Computed values

compound	space group	functional	result
Ca2Cl6NaRb	R3	r²SCAN+rVV10 shifted to the HSE06 gap	E_onset (direct absorption, α = 1/μm) 6.79 eV; calculated blueshift of the absorption onset from the bandgap 0.09 eV; E_onset (direct absorption, α = 10/μm) 7.46 eV; direct absorption coefficient at 589 nm 0.00 per μm; photovoltaic efficiency limit of a 0.5 μm film from direct optical transitions 0.0 %
Rb2S3Si	C2/m	r²SCAN+rVV10	b-axis hole effective mass 3.7 m₀; hole effective mass at 4 degrees from the direction perpendicular to the bc plane 4.7 m₀; hole eff. mass (4° from c) 5.2 m₀